- cubic Mo(0 0 1) slab in Im3̄m, 7.8 Å slab: PBEsol electron work function 4.08 eV; vs measured: work function = 4.53 eV (bcc, single crystal, (001) face)
- zincblende AlAs in F4̄3m, Se-on-As substitution (Se_As), substituted fraction x = 1/16: PBE (remark: doubtful) total spin magnetic moment of the cell 0.183 μB, maximum spin magnetic moment on a single atom 0.003 μB
- Na2TaNbO6 in R-3, (11-20) surface, 5.5 Å film: WC calculated band gap 3.35 eV
- trigonal NbSi₃C₄ in P3m1, Ga-on-Nb substitution (Ga_Nb), substituted fraction x = 1/4: r2SCAN (remark: doubtful) energy of substitution -0.12 eV
- monoclinic Zn₆CdMgO₈ in Cm: r2SCAN density 5.508 g/cm3, average nearest-neighbor distance 1.983 Å, cell length a 10.55 Å, unit-cell parameter b 6.580 Å, length of lattice vector c 7.754 Å, lattice parameter β (conventional cell) 132.6 degrees
- trigonal InScN₂ in P3m1, -2% biaxial strain in the (0001) plane: PW91 calculated largest gap near EF 1.616 eV, calculated energy of the lowest unoccupied state relative to the highest occupied state 1.616 eV
- La4S3Se3 in Pmc21: PBE+D3(BJ) formation energy from the elements -2.21 eV atom⁻¹
- orthorhombic Al₂NiCo(1 0 0) slab in Pmma, 8.1 Å slab: PBEsol surface energy γ 1.97 J/m^2
- monoclinic PdPt₄ in C2/m: EAM (force field) lowest q = 0 optical phonon frequency ν_opt (minus sign if imaginary) 78.81 cm-1
- RuPt in P-6m2, (11-20) surface, 5.5 Å film: r2SCAN N(E) within ~0.2 eV of EF 1.518 states/eV per atom
- orthorhombic RuAsP(1 0 0) slab in Pmn2₁, 5.8 Å slab: PBEsol surface energy γ 1.84 J/m^2
- CoFe in Cmmm, (010) surface, 4.0 Å film: MACE-MPA-0 (machine-learned potential) surface energy γ 2.19 J/m^2
- trigonal Pt₂SSeTe₂ in P3m1: PBEsol bulk modulus B 73 GPa
- tetragonal AgLiCl₂ in I4₁/amd: HSEsol calculated largest gap near EF 2.933 eV, calculated energy of the lowest unoccupied state relative to the highest occupied state 2.933 eV
- HfZrC2 in R-3m, (10-10) surface, 5.7 Å film: PBE electron work function 3.61 eV
- monoclinic Ga₆N₅P in Cm, neutral Ga-site vacancy (V_Ga) (site 2 of 6), 24-atom supercell, elemental reference states: r2SCAN energy of formation 6.17 eV